HSE06 ΔSCF on r²SCAN geometries run on amorphous 3:1:1 indium-gallium-zinc oxide, O atom (of a hydroxyl; neighbours Zn at 2.01 Å (which has 4 O), In at 2.12 Å (4 O), Zn at 2.18 Å (5 O); H at 1.013 Å; 1.01 Å from the defect) at interstitial H (charge -1; as a hydroxyl; nearest metals In at 2.3 Å, Zn at 2.3 Å, Zn at 2.6 Å, In at 2.7 Å and In at 2.8 Å) (remark: a learned potential made the glass; it may ionize in a larger cell; metals trap two of the electrons, and in HSE06 such forms are almost never as stable as charge +1; without the cell's charged background, about 0.2 eV higher per unit of positive charge) finished: O 1s binding energy relative to the average for oxygen in the defect-free film = 1.51 eV